non-crystalline SiO2 with 4.1 surface OH groups per square nanometer, HfCl4 adsorbed on a full inhibitor layer of 1,3-dimethylimidazol-2-ylidene (bound by IMe + H* → C5H9N2*; 0.7 per nm²), 1.45 nm² cell / transition-state theory on HSE06-D3(BJ)//r²SCAN+rVV10 (remark: not checked against measurements; one patch of a glass that a learned potential made; the slab has a lower form; with estimated vibrations) / activation energy for molecular desorption from the Arrhenius equation at 250 °C: 2.41 eV / common logarithm of k_des in s⁻¹ for the molecularly adsorbed species leaving intact at 150 °C: -10.8 / common logarithm of k_des in s⁻¹ for the molecularly adsorbed species leaving intact at 250 °C: -5.3 / common logarithm of k_des in s⁻¹ for the molecularly adsorbed species leaving intact at 350 °C: -1.5